| Compound | Space group | Method | Isotropic shear modulus [GPa] | Polycrystalline elastic modulus E [GPa] | ν_iso | C11 [GPa] | C12 [GPa] | C13 [GPa] |
|---|---|---|---|---|---|---|---|---|
| cubanite (CuFe₂S₃) | Pnma | r²SCAN0 | 24.5 | 65.5 | 0.339 | 101 | 43.2 | 46.5 |